Formula; System; Functional; Remark; Harmonic frequency [cm-1]
Si(001)-(2×1):Cl surface; band of the umbrella of GeH3 bonded to Ge (one mode per cell) at the reacting site after the step GeH4(g) + Cl* → GeH3* + HCl(g) (at a surface Ge atom next to Si), 2.4 nm² per periodic cell; rev-vdW-DF2; the product may have lower forms; 717
hydroxylated α-cristobalite SiO2(101) (single silanols, 4.9 OH/nm²); band of the symmetric In-C stretch of CH3 bonded to In (one mode per cell) at the reacting site after the step O-H* + InMe3 → O-InMe2* + CH4, 1.6 nm² per periodic cell; rev-vdW-DF2; "such values missed their lab check in r2SCAN+rVV10; the product may have lower forms"; 464